DFT results

beta-silicon carbide, phosphorus-on-silicon substitution, 1×10²⁰ cm⁻³ of defects in the +1 charge state, neglecting phonon-carrier scattering by HSE06 (partly with r2SCAN force constants) + T-matrix and Boltzmann transport (remark: the same calculation in r2SCAN missed its lab check on dopants that give free carriers; the defect's scattering is probably a little low) -> lattice thermal conductivity at 300 K (with only the defect's force-constant change) 505 W/(m K)